Simulation summary

Within r2SCAN on HSE06 geometries, the hydrogen interstitial neighboring strontium on the hafnium site in orthorhombic HfO2 (space group Pca2_1, no. 29) (charge 0, spin 1/2, about C1 symmetry, nucleus: Hf with 7 O at 2.01 to 2.27 Å, 3.99 Å from the atom with the most spin) (remark: this charge is never the stable one; the electron may be partly the host's own) is found to have a net unpaired spin inside the atomic Voronoi polyhedron of 0.008 electrons.

Vanadium on the silicon site neighboring phosphorus on the silicon site in 4H-CSi (space group P6_3mc, no. 186) (4H polytype, charge +1, spin 1/2, on the quasi-cubic site of Si and the quasi-cubic site of Si, about C1 symmetry, nucleus: Si with 4 C at 1.87 to 1.89 Å, 3.1 Å from the atom with the most spin) was studied in r2SCAN on HSE06 geometries, where its net unpaired spin inside the atomic Voronoi polyhedron equals 0.011 electrons.